Calculated properties

- an O vacancy with added N near the interface of amorphous HfO2 on amorphous In2O3, 1.3 Å into the amorphous In2O3 from interface 1: DFT-r2SCAN (remark: one site in one model; one charge is only metastable; includes a wider rearrangement of the stack; an unsure charge correction; the same calculation in HSE06 missed its lab check) thermodynamic charge-state transition energy (+3/+2) measured from the valence band top of amorphous In$_2$O$_3$ 2.26 eV